Formula, Space group, Case, observed, Method, Remark, Result
tetragonal NiPt5Fe2, I4/mmm, under biaxial strain of -3.6% in the (001) plane, -, LDA, -, net moment 1.05 μB/atom
trigonal PbSWO6, P3, -, -, DD-r²SCANH, -, calculated smallest direct gap 5.173 eV
Ba2Ca2P2O, I4/mmm, -, -, r2SCAN, -, hole mass (harmonic mean over directions) 0.337 m_e
Sr2SnPbSi, Pm, on the lattice of Sr2SnSiGe, -, PBEsol, without LO-TO splitting, top optical phonon 329 cm-1
epsilon-Ag3Sn, Pmmn, -, formation enthalpy = -16.8 kJ/mol (298 K), PBEsol, -, energy of formation -0.05 eV/atom
Sc4As3S, Cmmm, -, -, HSE06, -, density of states within about 0.2 eV of the Fermi level 0.192 states/eV per atom
rhombohedral Al4P2AsSb, R3m, "(0001) biaxial strain, ε∥ = +3%, ε⊥ = 0", -, GFN1-xTB (tight binding), -, "energy relative to the unstrained cell 18.81 meV/atom; mean in-plane stress, positive in tension 4.190 GPa"
BSe, R-3m, "+1.6% biaxial strain in the (0001) plane, other dimensions held", -, r²SCAN+D3(BJ), -, "energy relative to the unstrained cell 7.296 meV/atom; mean in-plane stress, positive in tension 4.376 GPa"